DFT results

| formula | symmetry | system | theory | result | measured |
|---|---|---|---|---|---|
| Ta5Cr3Al2C6 | P3m1 | (0001) in-plane biaxial strain of +3% | GGA-PBE | unit-cell edge length a 3.175 Å; c-axis length 22.74 Å; mass density 9.925 g/cm³; average nearest-neighbour interatomic distance 2.242 Å; shortest Cr–neighbor distance in the first coordination shell 2.106 Å; longest center-to-vertex distance in the Cr coordination polyhedron 2.190 Å | - |
| Sc3NiO6 | Cmc21 | - | PBE+U | unit-cell edge length a 8.340 Å; cell length b 10.47 Å; c-axis length 5.155 Å | - |
| 21R-SiC | R3m | +3.6% biaxial strain in the (0001) plane | GGA-PBE | unit-cell edge length a 3.207 Å; c-axis length 52.81 Å; mass density 2.974 g/cm³; average nearest-neighbour interatomic distance 1.904 Å; shortest Si–neighbor distance in the first coordination shell 1.902 Å; longest center-to-vertex distance in the Si coordination polyhedron 1.951 Å | unstrained SiC (21R, R3m): a = 3.08, c = 52.89 Å; unstrained SiC (phase not stated): density 3.17 g/cm³ (293 K) |
| ordered Al0.5Ga0.5P0.25Sb0.75 | Amm2 | under 0.5 GPa pressure | GGA-PBEsol | unit-cell edge length a 4.210 Å; cell length b 8.425 Å; c-axis length 11.90 Å; mass density 4.639 g/cm³; average nearest-neighbour interatomic distance 2.516 Å; shortest P–neighbor distance in the first coordination shell 2.422 Å | - |
| Sr2IrNiO6 | I4/m | - | GGA-PBE | unit-cell edge length a 5.552 Å; c-axis length 8.040 Å; mass density 6.997 g/cm³; average nearest-neighbour interatomic distance 2.091 Å; shortest Ni–neighbor distance in the first coordination shell 2.029 Å; longest center-to-vertex distance in the Ni coordination polyhedron 2.054 Å | - |
| ordered Cs1.5K0.5AgSb | Pm | - | GGA-PBE | unit-cell edge length a 6.930 Å; cell length b 6.798 Å; c-axis length 7.431 Å; mass density 4.447 g/cm³; average nearest-neighbour interatomic distance 3.290 Å; cell angle beta (conventional cell) 106.9 deg | - |
| tetragonal PbTiO3 | - | (001) in-plane biaxial strain of -2% | GGA-PBEsol | unit-cell edge length a 3.797 Å; mass density 7.761 g/cm³; average nearest-neighbour interatomic distance 1.980 Å; shortest Pb–neighbor distance in the first coordination shell 2.477 Å; longest center-to-vertex distance in the Pb coordination polyhedron 2.770 Å; strain component in the direction normal to (001) 7.335 % | unstrained PbTiO3 (P4mm): density 7.9 g/cm³ (single crystal); unstrained PbTiO3 (tetragonal perovskite, P4mm): a = 3.902, c = 4.156 Å (single crystal, 298 K, neutron diffraction) |
| CuAl2-type Mo2B | - | (001) in-plane biaxial strain of -2% | r²SCAN | unit-cell edge length a 5.434 Å; c-axis length 4.845 Å; mass density 9.411 g/cm³; average nearest-neighbour interatomic distance 2.353 Å; shortest Mo–neighbor distance in the first coordination shell 2.353 Å; longest center-to-vertex distance in the Mo coordination polyhedron 3.045 Å | unstrained Mo2B (tetragonal I4/mcm): a = 5.547, c = 4.739 Å (0 K); unstrained Mo2B (tetragonal, I4/mcm): density 9.26 g/cm³ |